According to DFT-r2SCAN, a Ga atom (with a share of the trapped electrons; neighbours O at 1.89, 2.05 and 2.08 Å; H at 2.08 Å; nearest metal Ga at 2.77 Å; 1.44 Å from the defect) at an O vacancy holding one H (charge -1; as H on metal; the missing O was bonded to 4 Ga; nearest metals Ga at 1.4 Å, Ga at 1.8 Å, Ga at 2.3 Å, Ga at 2.5 Å and Ga at 3.3 Å) in amorphous In-Ga mixed oxide with a molar In-to-Ga ratio of 1:5 (remark: a learned potential made the glass; it may ionize in a larger cell; metals trap two of the electrons, and in HSE06 such forms are almost never as stable as charge +1) has a Δn_s in the atomic sphere relative to the same atom without the defect of 0.16.
At the DFT-r2SCAN level, an In atom (with a share of the trapped electrons; neighbours O at 2.12, 2.18 and 2.23 Å; nearest metal In at 3.05 Å; 3.04 Å from the defect) at an O vacancy holding one H (charge -1; as H on metal; the missing O was bonded to 2 In and 2 Zn; nearest metals Zn at 1.8 Å, Zn at 1.9 Å, In at 2.4 Å, In at 3.1 Å and Zn at 3.5 Å) in In-Ga-Zn oxide (amorphous, 2:1:3 metal atomic ratio) (remark: a learned potential made the glass; the structure isn't a minimum in HSE06; it may ionize in a larger cell; metals trap two of the electrons, and in HSE06 such forms are almost never as stable as charge +1) shows a Δn_s in the atomic sphere relative to the same atom without the defect of 0.14.
According to DFT-r2SCAN, a Zn atom (with a share of the trapped electrons; neighbours O at 1.91, 1.99 and 2.16 Å; nearest metal Ga at 2.34 Å; 2.56 Å from the defect) at interstitial H (charge -1; as a hydroxyl; nearest metals Zn at 2.5 Å, Ga at 2.5 Å, Zn at 2.6 Å, Ga at 2.8 Å and Ga at 3.0 Å) in amorphous Ga-Zn mixed oxide with a molar Ga-to-Zn ratio of 5:1 (remark: a learned potential made the glass; metals trap two of the electrons) has a Δn_s in the atomic sphere relative to the same atom without the defect of 0.11.
According to DFT-r2SCAN, a Ga atom (with a share of the trapped electrons; neighbours O at 1.89, 2.02, 2.10 and 2.10 Å; nearest metal Ga at 2.54 Å; 1.51 Å from the defect) at an O vacancy holding one H (charge -1; as H on metal; the missing O was bonded to 3 Ga; nearest metals Ga at 1.4 Å, Ga at 1.5 Å, Ga at 2.6 Å, Ga at 2.8 Å and Ga at 3.4 Å) in non-crystalline Ga2O3 (remark: a learned potential made the glass; the structure isn't a minimum in HSE06; metals trap two of the electrons) has a Δn_s in the atomic sphere relative to the same atom without the defect of 0.09.